{"compound": "HfCo2B2", "space_group": "#139", "system": "compare: mixture", "method": "LDA", "DFT-LDA atomic volume [Å^3/atom]": 9.65, "formation energy in the local density approximation [eV per atom]": -0.785}